SnSe in P-6m2, #187 | PET-OMat-S (machine-learned potential) | formation energy: -0.33 eV/atom; vs observed: SnSe (Pnma): formation enthalpy -92 kJ/mol (298 K)
IrCoSi in P4/nmm, #129 | HSE06 (remark: doubtful: it includes the strain energy of another functional's geometry) | formation energy: -0.28 eV/atom